monoclinic InGaZnO4 [No. 10], aluminum-oxygen pair (Al_Ga–O_i), cations ordered, energetically most favourable configuration at each charge by hybrid DFT (HSE06) (remark: not checked against measurements) => transition level above valence band (+1/0) 0.80 eV, pressure coefficient of the transition level's height above the valence band (+1/0) -25 meV/GPa, pressure coefficient of the transition level's depth below the conduction band (+1/0) 48 meV/GPa
one H2O molecule on free-standing pristine hexagonal bilayer SiO2, at the transition state for passing through by r2SCAN+rVV10 => harmonic wavenumber of the guest with the sheet held still (highest mode) 3860 cm-1, harmonic wavenumber of the guest with the sheet held still (2nd highest mode) 3783 cm-1, harmonic wavenumber of the guest with the sheet held still (3rd highest mode) 1602 cm-1, harmonic wavenumber of the guest with the sheet held still (4th highest mode) 474 cm-1, harmonic wavenumber of the guest with the sheet held still (5th highest mode) 426 cm-1, harmonic wavenumber of the guest with the sheet held still (6th highest mode) 412 cm-1